DFT results

Q: What does DFT (r2SCAN) give for the hcp Ru(0001) / 7 atomic planes of N-terminated WC-type TaN(0001) / hcp Ru(0001) junction (listed from the bottom up, matched at 16:13:16 surface cells, strained by up to 1.4%, each crystal's close-packed rows turned from the last one's by 14° then 14°) (remark: an idealized interface)?
A: The net charge per unit area of the bottom Ru from Bader analysis is 5.0 e/nm², the net Bader charge per unit area of the TaN is -10.0 e/nm² and the Q_Bader/A of the upper Ru is 5.0 e/nm².

Q: What does CCSD(T)//ωB97X-D3(BJ) give for the electron-attachment-induced fragmentation of vapor-phase RhOCl into RhO⁻ and neutral Cl (remark: not checked against measurements; some of this molecule's thresholds have a large triples correction; spin-contaminated)?
A: The 0 K thermochemical threshold energy is 1.75 eV.

Task: estimate the one-shot HSE06 on r²SCAN+rVV10 orbitals and geometries result for an unsupported ultrathin film of rutile-phase TiO2 (P42/mnm) consisting of 10 cation planes parallel to (001) (2×2 cell, with 2 NH3 taken up on each face per 84 Å² cell) (remark: not checked against measurements; sensitive to the arrangement of H; the k-mesh can miss a band edge).
Answer: mean ionization potential (IP) of the top and bottom surfaces 6.28 eV

Q: What does PBEsol + dilute-defect thermodynamics give for Ca vacancy in Al2Ca (Fd-3m) (remark: the same calculation in r2SCAN missed its lab check on diffusion in compounds)?
A: The apparent activation energy of defect formation at 300 °C in the perfectly stoichiometric compound is 1.68 eV, the apparent activation energy of defect formation at 300 °C for a 0.2 at.% Al excess is 0.79 eV and the apparent activation energy of defect formation at 300 °C for a 0.2 at.% Ca excess is 2.77 eV.

Task: estimate the B3LYP-D4/C-PCM result for the intermediate in the aqueous cleavage of the In-P bond of In(OH)2(H2O)-PH2 (a cluster model of InP) by water (helped by NH3) (3 further explicit waters, etchant at 1 mol/L, hydrolysis; at this point: with the bond whole and no new group other than water on the metal).
Answer: r(In–P_leaving) 2.889 Å

Task: estimate the r²SCAN + defect scattering theory result for substitutional F (F_Si) in the off-centre configuration in zirconium disilicide (Cmcm, no. 63) (the 4c Si site whose nearest neighbor is Si at 2.39 Å) (remark: not checked against measurements; another form has nearly the same energy).
Answer: direction-averaged residual resistivity per atomic percent in the dilute limit 45.6 μΩ cm per at.%, a-axis residual resistivity per atomic percent in the dilute limit 35.5 μΩ cm per at.%, b-axis residual resistivity per atomic percent in the dilute limit 70.5 μΩ cm per at.% and dilute-limit defect resistivity per at.% for current along c 30.9 μΩ cm per at.%

Q: What does LAK give for Sr3Ge2N2 (P2_1/m, no. 11) (r2SCAN structure, axes b < a < c)?
A: The ratio λ/⟨σ⟩ of mean free path to direction-averaged conductivity (constant λ) is 50.9 ×10⁻¹⁶ Ω m².

Task: estimate the rev-vdW-DF2 result for the elementary step Al(iPr-MeAMD)(C2H5)2* → Al(C2H5)2* + iPr-MeAMD* over NiAl(110) with mixed Al/Ni termination (iPr-amd: N,N'-diisopropylacetamidinate) (remark: a much lower path may exist; DFT didn't follow the whole path).
Answer: d(Al–N) at the transition state for the bond being cleaved 2.54 Å, imaginary frequency of the transition state (magnitude, rigid slab) 96 1/cm, net atomic Bader charges summed over the adsorbate in the transition state -0.26 e and ZPE correction to Ea,fwd 0.01 eV